Simulation summary

* Cs2Se3Ti (space group #63), (010)-plane biaxial strain: -2%: RS-DDH computed minimum direct energy gap 2.039 eV
* HgMg2N2 (space group #12): DFT (PBEsol) bulk modulus B0 75 GPa
* CsTlI2 (space group R3m): DD-r2SCANH computed minimum direct energy gap 4.825 eV
* Zn2CdSe3 (space group I212121): HISS (remark: doubtful: it includes the strain energy of another functional's geometry) energy relative to the composition-weighted average of ZnSe and CdSe in their P6222 forms 14.54 meV/atom
* LaNaO4V (space group #129), -2.25% axial strain in the [001] direction: HSE06 hybrid DFT (remark: not the ground state) volume per atom 12.7 A^3/atom
* AsPdSr (space group #109): r2SCAN meta-GGA electronic DOS in a window of about ±0.4 eV centered on the Fermi energy 0.423 states/eV per atom, ω_max(Γ) of the simulation cell 212.9 cm^-1
* CaAgCdSi2 (space group I-4m2): r2SCAN meta-GGA electronic DOS in a window of about ±0.2 eV centered on the Fermi energy 0.172 states/eV per atom
* GeIr3Pt3Si2 (space group #189): r2SCAN meta-GGA E_f -0.25 eV/atom